compound, method, shortest Ru-Ru bond length at the adsorbate/surface interface [angstrom], minimum adsorbate–surface C–Ru distance [angstrom], minimum adsorbate–surface H–Ru distance [angstrom], d_max(Ru-C) within the adsorbate [angstrom], d_C–H of the adsorbed species [angstrom], d_max(C-C) within the adsorbate [angstrom]
Ru(C2H5)Cp adsorbed on Ru(10-15), rev-vdW-DF2, 2.48, 2.22, 1.86, 2.17, 1.21, 1.53